First-principles data

CuSi (P6_3/mmc, hexagonal); LDA; theoretical band gap E_g: 0.00 eV